Simulation summary

Within r²SCAN+rVV10, NaLi2As [P-3m1] is found to have an atomic volume of 18.5 Å^3/atom.

cesium strontium bromide [P4/mbm] was studied in r²SCAN+rVV10, where its atomic volume equals 40.0 Å^3/atom.

Within r²SCAN+U, NaTl3VCl6 [R-3m] is found to have an atomic volume of 30.2 Å^3/atom.

ZrSi3C4 [P3m1] was studied in DFT (PBE), where its atomic volume equals 11.4 Å^3/atom.

Tm3NiGe4 [Cc] was studied in DFT (PBE), where its atomic volume equals 20.5 Å^3/atom.

Ta7Ir6B7 [P-6] was studied in DFT (PBE), where its atomic volume equals 12.5 Å^3/atom.

Within DFT (r2SCAN), Na2MoPdAs2 [P-4m2] is found to have an atomic volume of 20.1 Å^3/atom.

Y4MgS7 [Cm] was studied in DFT (r2SCAN), where its atomic volume equals 22.1 Å^3/atom.

rubidium hydroxide [R3m] was studied in r²SCAN+rVV10, where its atomic volume equals 16.6 Å^3/atom.

AcPt2 [I41/amd] was studied in DFT (r2SCAN), where its atomic volume equals 24.7 Å^3/atom.

LuCmO3 [Cm] was studied in DFT (r2SCAN), where its atomic volume equals 14.1 Å^3/atom.

Within DFT (r2SCAN), Fe2ZrSb [Fm-3m] is found to have an atomic volume of 15.5 Å^3/atom.